| Formula | Symmetry | Case | Method | Remark | Result |
|---|---|---|---|---|---|
| tetragonal Ag$_{2}$ZnGeSe$_{4}$ | No. 82 | Tm atom occupying an Ag lattice site, site 2c at 0 0.5 0.25, in the growth that favours it most | r2SCAN with HSE06 band edges | further charges may be stable | formation energy in the +2 charge state with the Fermi level at the valence band maximum 0.50 eV; formation energy in the +1 charge state with the Fermi level at the valence band maximum 1.56 eV; formation energy in the 0 charge state with the Fermi level at the valence band maximum 2.58 eV |
| ceria (CeO2) | Fm-3m | interstitial Ru atom (Ru_i), Δμ at the growth limit of lowest defect ΔHf | r2SCAN with HSE06 band edges | further charges may be stable | formation energy in the +4 charge state with the Fermi level at the valence band maximum -6.20 eV; formation energy in the +3 charge state with the Fermi level at the valence band maximum -4.17 eV; formation energy in the +2 charge state with the Fermi level at the valence band maximum -1.96 eV |
| rutile ZnF2 | P42/mnm | Nd at the Zn position (NdZn), Δμ at the growth limit of lowest defect ΔHf | r2SCAN with HSE06 band edges | - | formation energy in the +1 charge state with the Fermi level at the valence band maximum -3.06 eV; formation energy in the 0 charge state with the Fermi level at the valence band maximum 2.98 eV; formation energy in the -1 charge state with the Fermi level at the valence band maximum 9.04 eV |
| Sn3O4 | P42/mbc | interstitial H atom (H_i), Δμ at the growth limit of lowest defect ΔHf | r2SCAN with HSE06 band edges | - | formation energy in the +1 charge state with the Fermi level at the valence band maximum 0.18 eV; formation energy in the 0 charge state with the Fermi level at the valence band maximum 2.16 eV; formation energy in the -1 charge state with the Fermi level at the valence band maximum 3.47 eV |
| ScAl3C3 | P63/mmc | Si at the Al position (SiAl), Wyckoff 2c, x = 1/3, y = 2/3, z = 0.25, under growth conditions that most favour this defect | r2SCAN with HSE06 band edges | further charges may be stable | formation energy in the +1 charge state with the Fermi level at the valence band maximum -0.56 eV; formation energy in the 0 charge state with the Fermi level at the valence band maximum 0.18 eV |
| ordered Ga0.5Al1.5O3 | P-1 | Ga on the Al site (GaAl), most favourable growth environment for this defect, position 2i, (x, y, z) = (0.2, 0.7, 0.18) | r2SCAN with HSE06 band edges | - | formation energy in the 0 charge state with the Fermi level at the valence band maximum 0.05 eV |
| YSc2In3Se6 | C2/m | Zr at the Sc position (ZrSc), Δμ at the growth limit of lowest defect ΔHf | r2SCAN+rVV10 with HSE06 band edges | - | formation energy in the +1 charge state with the Fermi level at the valence band maximum 0.21 eV; formation energy in the 0 charge state with the Fermi level at the valence band maximum 0.51 eV |
| BaZr(BO3)2 | R-3 | Zr vacancy, in the growth that favours it most | r2SCAN with HSE06 band edges | - | formation energy in the +3 charge state with the Fermi level at the valence band maximum 6.13 eV; formation energy in the 0 charge state with the Fermi level at the valence band maximum 6.64 eV; formation energy in the -1 charge state with the Fermi level at the valence band maximum 8.97 eV; formation energy in the -2 charge state with the Fermi level at the valence band maximum 10.60 eV; formation energy in the -3 charge state with the Fermi level at the valence band maximum 12.64 eV; formation energy in the -4 charge state with the Fermi level at the valence band maximum 15.31 eV |